formula, symmetry, case, theory, remark, result
amorphous GaZnO_x (Ga/Zn = 1/2), -, "Ga atom (neighbours O at 1.82, 1.88 and 1.88 Å; H at 1.59 Å; nearest metal Zn at 2.82 Å; 1.59 Å from the defect) at interstitial H (charge -1; as H on metal; nearest metals Ga at 1.6 Å, Zn at 1.7 Å, Zn at 2.8 Å, Ga at 3.1 Å and Zn at 3.4 Å)", HSE06 ΔSCF on r2SCAN geometries, "not checked against measurements; a learned potential made the glass; usually not the lowest form at this charge; includes a lasting rearrangement of the glass; without the cell's charged background, about 0.2 eV higher per unit of positive charge", Ga 2p core-level binding energy shift relative to the Ga average in the defect-free film -0.01 eV
amorphous InGaZnO_x (In/Ga/Zn molar ratio 1/3/6), -, "Ga atom (with a share of the trapped electrons; neighbours O at 1.88, 1.94, 1.98 and 2.15 Å; nearest metal In at 2.59 Å; 2.0 Å from the defect) at an O vacancy holding one H (charge -1; as H on metal; the missing O was bonded to 1 In, 1 Ga and 2 Zn; nearest metals Zn at 1.9 Å, Zn at 2.0 Å, Ga at 2.0 Å, In at 2.2 Å and Zn at 2.8 Å)", HSE06 ΔSCF on r2SCAN geometries, "not checked against measurements; a learned potential made the glass; it may ionize in a larger cell; metals trap two of the electrons, and in HSE06 such forms are almost never as stable as charge +1; without the cell's charged background, about 0.2 eV higher per unit of positive charge", Ga 2p core-level binding energy shift relative to the Ga average in the defect-free film -0.86 eV
Al2O3 on GaN(0001), -, Ga atom (bonded to 1 O at 1.91 Å and 3 N at 1.93 to 1.94 Å; bonded to the added O; 1.7 Å into the GaN from the interface at the N face (000-1) of GaN) at an N dangling bond (backed by three Ga) with O in place of the N (charge 0; 1.2 Å into the GaN from the interface at the N face (000-1) of GaN) in a stack, PBEsol ΔSCF on HSE06 geometries, atoms' shifts narrowly missed their lab check; one small model of the interface; the glass has partly ordered, Ga 2p core-level shift relative to the mean binding energy inside defect-free GaN 0.38 eV; initial-state part of ΔE_B(Ga 2p) w.r.t. the mean E_B of interior sites in GaN with the defect absent 0.19 eV; core-hole relaxation part of the Ga 2p chemical shift with respect to the mean line inside the defect-free GaN 0.19 eV
low-density a-InGaZnO4 model with ρ = 4.75 g·cm⁻³, -, nearest metal to an H on metal at an O vacancy holding two H (charge 0), HSE06 ΔSCF on r2SCAN geometries, not checked against measurements; a learned potential made the glass; some sites include a lasting rearrangement of the glass, "site-averaged Ga 2p CLS (8 Ga sites, site BE minus mean Ga BE in the defect-free film) 0.01 eV; Ga 2p XPS binding-energy shift from the element's average in the defect-free film (lowest of 8 sites occupied by Ga) -0.25 eV; XPS binding-energy shift of Ga 2p from the gallium average in the defect-free film (highest value among 8 sites where the probed atom is Ga) 0.30 eV; 1σ scatter in ΔE_B(Ga 2p) over 8 sites where the atom is Ga 0.20 eV; site-averaged In 3d CLS (6 In sites, site BE minus mean In BE in the defect-free film) 0.11 eV; In 3d XPS binding-energy shift from the element's average in the defect-free film (lowest of 6 sites occupied by In) -0.16 eV"
GaAs, -, "beryllium-gallium pair (Be_Ga–Ga_As), charge -1, atom: Ga with 3 Ga at 2.38 Å, part of the defect", r2SCAN ΔSCF, "such values missed their lab check, which had only other elements; one k-point can split like atoms by about 0.3 eV; less sure, as charge may have moved towards the hole", Ga 2p core-electron binding energy shift (ΔCEBE) relative to the pristine lattice -1.04 eV; final-state contribution to the Ga 2p core-level shift relative to the perfect crystal -0.24 eV
beta-Ga2O3, C2/m, "iridium at the gallium position (Ir_Ga), charge 0, on the Ga site with 6 O at 1.94 to 2.07 Å, atom: Ga with 6 O at 1.93 to 2.06 Å, 3.1 Å from the defect", r2SCAN ΔSCF, "such values missed their lab check, which had only other elements", "Ga 2p XPS chemical shift vs. the equivalent site in the defect-free crystal -0.14 eV; Ga 2p core-level shift with respect to the site-averaged pristine bulk value -0.18 eV; initial-state component of the gallium 2p XPS chemical shift, referenced to the same crystallographic site in the defect-free host -0.08 eV; final-state contribution to the Ga 2p core-level shift relative to the same site in the perfect crystal -0.06 eV"
amorphous InGaO_x (In/Ga = 1/5), -, "Ga atom (neighbours O at 1.79, 1.83, 1.84 and 1.86 Å; nearest metal Ga at 2.71 Å; 2.2 Å from the defect) at an O vacancy (charge +2; the missing O was bonded to 1 In and 2 Ga; nearest metals Ga at 2.2 Å, Ga at 2.4 Å, Ga at 2.8 Å, Ga at 2.8 Å and In at 2.9 Å)", r2SCAN ΔSCF, "not checked against measurements; a learned potential made the glass; without the cell's charged background, about 0.2 eV higher per unit of positive charge", Ga 2p core-level binding energy shift relative to the Ga average in the defect-free film 0.12 eV
ordered Hf0.5Zr0.5O2, Pc, "gallium-gallium pair (Ga_Hf–Ga_Hf), polar orthorhombic phase, Hf and Zr in alternate (001) planes, charge -2, atom: Ga with 6 O at 1.92 to 2.26 Å, part of the defect", PBEsol ΔSCF on r2SCAN geometries, "such values missed their lab check, which had only other elements", Ga 2p XPS chemical shift vs. Ga on the Hf site (q = -1) -0.39 eV